Y2CdSe4 in Fd-3m, at 2 GPa by PET-OMat-S (machine-learned potential) => volume 28.3 Å³/atom
Cd$_{2}$MgSeTe$_{2}$ in P3m1, no. 156 by r²SCAN => volume 32.4 Å³/atom